First-principles data

[B3LYP-D4/C-PCM] second transition state for HF-assisted hydrolysis of the Si–N bond in the silicon nitride cluster model Si(NHSiH3)2(OH)-NHSiH3 in aqueous solution, 3 further explicit waters, etchant at 1 mol/L, associative path; at this point: Si-N breaks and H transfer: silicon–nitrogen separation along the bond to the leaving group = 2.368 angstrom, modulus of the imaginary frequency ωi = 137 1/cm
[B3LYP-D4/C-PCM] second intermediate in the aqueous cleavage of the Si-N bond of Si(OH)3-NHSiH3 (a cluster model of silicon nitride) by OH⁻ with N(CH3)4⁺, 3 further explicit waters, etchant at 1 mol/L, its parts already together, associative path; at this point: adduct: silicon–nitrogen separation along the bond to the leaving group = 2.074 angstrom
[B3LYP-D4/C-PCM] first transition state in the aqueous cleavage of the Si-N bond of SiH2(NH2)-NHSiH3 (a cluster model of hydrogen-rich nitride or polysilazane) by HF, 3 further explicit waters, etchant at 1 mol/L, associative path; at this point: Si-F forms: silicon–nitrogen separation along the bond to the leaving group = 1.699 angstrom, modulus of the imaginary frequency ωi = 85 1/cm, d(Si–F) of the forming bond = 2.728 angstrom, attack angle relative to the bond to the leaving group = 76 °
[ωB97X-D3(BJ)] gaseous Si(NEt2)(OMe)3, name: (diethylamino)trimethoxysilane: Si–N interatomic distance = 1.699 angstrom, silicon–oxygen distance (centre to ligand) = 1.640 angstrom, θ_min(N–Si–O) = 107 °, largest N–Si–O bond angle = 115 °, smallest angle subtended at silicon by two bonded oxygen atoms = 105 °, widest O–Si–O angle = 113 °
[B3LYP-D4/C-PCM] first transition state in the aqueous cleavage of the Si-N bond of Si(OH)3-NHSiH3 (a cluster model of silicon nitride) by HF with H3O⁺, 3 further explicit waters, etchant at 1 mol/L, its parts already together, associative path; at this point: Si-F forms and H transfer: silicon–nitrogen separation along the bond to the leaving group = 1.855 angstrom, modulus of the imaginary frequency ωi = 126 1/cm, d(Si–F) of the forming bond = 2.479 angstrom, attack angle relative to the bond to the leaving group = 172 °
[B3LYP-D4/C-PCM] first saddle point along the path for aqueous-phase Si–N cleavage by OH⁻ in a Si(NH2)(OH)2–NH2 cluster representing silicon nitride, 3 further explicit waters, etchant at 1 mol/L, associative path; at this point: Si-O forms and H transfer: silicon–nitrogen separation along the bond to the leaving group = 1.718 angstrom, modulus of the imaginary frequency ωi = 131 1/cm, d(Si–O) of the forming bond = 2.540 angstrom, attack angle relative to the bond to the leaving group = 79 °
[B3LYP-D4/C-PCM] first transition state in the aqueous cleavage of the Si-N bond of SiH(NH2)2-NHSiH3 (a cluster model of hydrogen-rich nitride or polysilazane) by HF, 3 further explicit waters, etchant at 1 mol/L, associative path; at this point: Si-F forms: silicon–nitrogen separation along the bond to the leaving group = 1.705 angstrom, modulus of the imaginary frequency ωi = 78 1/cm, d(Si–F) of the forming bond = 2.739 angstrom, attack angle relative to the bond to the leaving group = 75 °
[B3LYP-D4/C-PCM] second transition state in the aqueous cleavage of the Si-N bond of Si(OH)3-N(SiH3)2 (a cluster model of silicon nitride) by water, 3 further explicit waters, in pure water, associative path; at this point: H transfer: silicon–nitrogen separation along the bond to the leaving group = 1.845 angstrom, modulus of the imaginary frequency ωi = 1006 1/cm
[B3LYP-D4/C-PCM] the sixth transition state in the aqueous cleavage of the Si-N bond of Si(NH2)2F-NHSiH3 (a cluster model of silicon nitride) by H2F3⁻, 3 further explicit waters, etchant at 1 mol/L, associative path; at this point: Si-N breaks: silicon–nitrogen separation along the bond to the leaving group = 3.103 angstrom, modulus of the imaginary frequency ωi = 110 1/cm
[ωB97X-D3(BJ)] product complex of the gas-phase ligand exchange Ru(Me-amd)2(CO)2 + Si2H6 → RuH(Me-amd)(CO)2 + CH3NC(CH3)N(CH3)SiH2SiH3, singlet; Me-amd: N,N'-dimethylacetamidinate: Si–N distance (bond formed in the reaction) = 1.78 angstrom, MBO of the Si–N bond that forms in the reaction = 1.08
[B3LYP-D4/C-PCM] first transition state in the aqueous cleavage of the Si-N bond of Si(OH)3-N(SiH3)2 (a cluster model of silicon nitride) by F⁻, 3 further explicit waters, etchant at 1 mol/L, associative path; at this point: Si-F forms: silicon–nitrogen separation along the bond to the leaving group = 1.738 angstrom, modulus of the imaginary frequency ωi = 126 1/cm, d(Si–F) of the forming bond = 2.133 angstrom, attack angle relative to the bond to the leaving group = 83 °
[B3LYP-D4/C-PCM] fifth transition state in the aqueous cleavage of the Si-N bond of Si(NH2)F2-NH2 (a cluster model of silicon nitride) by HF with H3O⁺, 3 further explicit waters, etchant at 1 mol/L, its parts already together, associative path; at this point: Si-N breaks: silicon–nitrogen separation along the bond to the leaving group = 3.027 angstrom, modulus of the imaginary frequency ωi = 140 1/cm
[B3LYP-D4/C-PCM] second intermediate in the aqueous cleavage of the Si-N bond of Si(NHSiH3)3-NH2 (a cluster model of silicon nitride) by HO2⁻ (keeping its O-O bond), 3 further explicit waters, etchant at 1 mol/L, associative path; at this point: adduct: silicon–nitrogen separation along the bond to the leaving group = 2.038 angstrom, silicon–oxygen distance in the new bond = 1.764 angstrom, angle θ between the newly formed bond and the bond to the leaving group (LG) = 176 °
[B3LYP-D4/C-PCM] silicon nitride cluster model Si(OH)3-NHSi(OH)3 in the second intermediate state of its Si–N bond-breaking reaction with aqueous OH⁻, 3 further explicit waters, etchant at 1 mol/L, associative path; at this point: adduct: silicon–nitrogen separation along the bond to the leaving group = 2.080 angstrom
[ωB97X-D3(BJ)] the transition state of the gas-phase reaction HN(CH3)2 + SiF(OSiH3)3 → HF + Si(OSiH3)3(N(CH3)2), singlet path; second reactant: a molecular model of a fluoride; surface modeled: silica: bond-forming Si···N distance = 1.82 angstrom, Mayer bond order (MBO) of the Si–N bond being formed = 0.88
[B3LYP-D4/C-PCM] the first intermediate in the aqueous cleavage of the Si-N bond of Si(NH2)2(OH)-NHSiH3 (a cluster model of silicon nitride) by H3PO4 with H3O⁺, 3 further explicit waters, etchant at 1 mol/L, its parts already together, associative path; at this point: adduct: silicon–nitrogen separation along the bond to the leaving group = 1.716 angstrom
[B3LYP-D4/C-PCM] first transition state in the aqueous cleavage of the Si-N bond of Si(OH)3-NHSiH3 (a cluster model of silicon nitride) by water (helped by ethylenediamine), 3 further explicit waters, etchant at 1 mol/L, associative path; at this point: Si-O forms and H transfer: silicon–nitrogen separation along the bond to the leaving group = 1.741 angstrom, modulus of the imaginary frequency ωi = 431 1/cm, d(Si–O) of the forming bond = 1.953 angstrom, attack angle relative to the bond to the leaving group = 87 °
[B3LYP-D4/C-PCM] third intermediate in the aqueous cleavage of the Si-N bond of Si(NHSiH3)(NH2)2-NH2 (a cluster model of silicon nitride) by H3PO4, 3 further explicit waters, etchant at 1 mol/L, associative path; at this point: adduct: silicon–nitrogen separation along the bond to the leaving group = 1.938 angstrom, silicon–oxygen distance in the new bond = 1.638 angstrom, angle θ between the newly formed bond and the bond to the leaving group (LG) = 92 °
[B3LYP-D4/C-PCM] second intermediate in the aqueous cleavage of the Si-N bond of Si(OH)3-N(SiH3)2 (a cluster model of silicon nitride) by HF with acetic acid, 3 further explicit waters, etchant at 1 mol/L, its parts already together, associative path; at this point: adduct: silicon–nitrogen separation along the bond to the leaving group = 1.976 angstrom, silicon–fluorine distance in the new bond = 1.741 angstrom, angle θ between the newly formed bond and the bond to the leaving group (LG) = 177 °
[B3LYP-D4/C-PCM] third transition state in the aqueous cleavage of the Si-N bond of Si(NH2)3-N(SiH3)2 (a cluster model of silicon nitride) by water (helped by H2PO4⁻), 3 further explicit waters, etchant at 1 mol/L, associative path; at this point: H transfer: silicon–nitrogen separation along the bond to the leaving group = 1.848 angstrom, modulus of the imaginary frequency ωi = 983 1/cm
[B3LYP-D4/C-PCM] the third intermediate in the aqueous cleavage of the Si-N bond of Si(NH2)3-NH2 (a cluster model of silicon nitride) by water (helped by HF), 3 further explicit waters, etchant at 1 mol/L, associative path; at this point: adduct: silicon–nitrogen separation along the bond to the leaving group = 2.063 angstrom, silicon–oxygen distance in the new bond = 1.772 angstrom, angle θ between the newly formed bond and the bond to the leaving group (LG) = 180 °
[B3LYP-D4/C-PCM] the sixth transition state in the aqueous cleavage of the Si-N bond of Si(NHSiH3)2F-NHSiH3 (a cluster model of silicon nitride) by water (helped by H3PO4), 3 further explicit waters, etchant at 1 mol/L, associative path; at this point: Si-O breaks and H transfer: silicon–nitrogen separation along the bond to the leaving group = 1.980 angstrom, modulus of the imaginary frequency ωi = 591 1/cm
[B3LYP-D4/C-PCM] second transition state in the aqueous cleavage of the Si-N bond of SiH(NH2)2-NHSiH3 (a cluster model of hydrogen-rich nitride or polysilazane) by HF2⁻, 3 further explicit waters, etchant at 1 mol/L, associative path; at this point: Si-F forms: silicon–nitrogen separation along the bond to the leaving group = 1.771 angstrom, modulus of the imaginary frequency ωi = 114 1/cm, d(Si–F) of the forming bond = 2.385 angstrom, attack angle relative to the bond to the leaving group = 170 °
[B3LYP-D4/C-PCM] first saddle point along the path for aqueous-phase Si–N cleavage by HF2⁻ in a Si(NHSiH3)(NH2)2–NH2 cluster representing silicon nitride, 3 further explicit waters, etchant at 1 mol/L, associative path; at this point: Si-F forms: silicon–nitrogen separation along the bond to the leaving group = 1.846 angstrom, modulus of the imaginary frequency ωi = 115 1/cm, d(Si–F) of the forming bond = 2.417 angstrom, attack angle relative to the bond to the leaving group = 74 °
[B3LYP-D4/C-PCM] first saddle point along the path for aqueous-phase Si–N cleavage by HF2⁻ in a Si(NH2)3–NH2 cluster representing silicon nitride, 3 further explicit waters, etchant at 1 mol/L, associative path; at this point: Si-F forms: silicon–nitrogen separation along the bond to the leaving group = 1.725 angstrom, modulus of the imaginary frequency ωi = 160 1/cm, d(Si–F) of the forming bond = 2.312 angstrom, attack angle relative to the bond to the leaving group = 80 °
[B3LYP-D4/C-PCM] first transition state in the aqueous cleavage of the Si-N bond of Si(NH2)2-NH in the ring Si(NH2)2NH(SiH2NH)2 (a cluster model of silicon nitride) by acid hydrolysis with H3O⁺, 3 further explicit waters, etchant at 1 mol/L, associative path; at this point: Si-O forms: silicon–nitrogen separation along the bond to the leaving group = 1.713 angstrom, modulus of the imaginary frequency ωi = 121 1/cm, d(Si–O) of the forming bond = 2.292 angstrom, attack angle relative to the bond to the leaving group = 82 °
[B3LYP-D4/C-PCM] the second transition state in the aqueous cleavage of the Si-N bond of Si(NHSiH3)(OSiH3)(OH)-NHSiH3 (a cluster model of silicon oxynitride) by water, 3 further explicit waters, in pure water, associative path; at this point: H transfer: silicon–nitrogen separation along the bond to the leaving group = 1.808 angstrom, modulus of the imaginary frequency ωi = 425 1/cm
[B3LYP-D4/C-PCM] the intermediate in the aqueous cleavage of the Si-N bond of Si(NH2)2(OH)-N(SiH3)2 (a cluster model of silicon nitride) by F⁻, 3 further explicit waters, etchant at 1 mol/L, associative path; at this point: adduct: silicon–nitrogen separation along the bond to the leaving group = 1.780 angstrom, silicon–fluorine distance in the new bond = 1.817 angstrom, angle θ between the newly formed bond and the bond to the leaving group (LG) = 88 °
[B3LYP-D4/C-PCM] intermediate 1 for Si-N cleavage of Si(NH2)3-NHSi(NH2)3 (Si3N4 cluster model) by H3PO4 in aqueous solution, 3 further explicit waters, etchant at 1 mol/L, associative path; at this point: adduct: silicon–nitrogen separation along the bond to the leaving group = 1.748 angstrom, silicon–oxygen distance in the new bond = 1.749 angstrom, angle θ between the newly formed bond and the bond to the leaving group (LG) = 90 °
[B3LYP-D4/C-PCM] third intermediate in the aqueous cleavage of the Si-N bond of SiF3-NHSiH3 (a cluster model of silicon nitride) by two HF, 3 further explicit waters, etchant at 1 mol/L, its parts already together, associative path; at this point: adduct: silicon–nitrogen separation along the bond to the leaving group = 1.956 angstrom
[B3LYP-D4/C-PCM] the fifth intermediate in the aqueous cleavage of the Si-N bond of Si(NH2)2F-NHSiH3 (a cluster model of silicon nitride) by NH2OH (by its O), 3 further explicit waters, etchant at 1 mol/L, associative path; at this point: adduct: silicon–nitrogen separation along the bond to the leaving group = 1.787 angstrom
[B3LYP-D4/C-PCM] the third transition state in the aqueous cleavage of the Si-N bond of SiF3-N(SiH3)2 (a cluster model of silicon nitride) by HF2⁻, 3 further explicit waters, etchant at 1 mol/L, associative path; at this point: 2 H transfers: silicon–nitrogen separation along the bond to the leaving group = 1.893 angstrom, modulus of the imaginary frequency ωi = 554 1/cm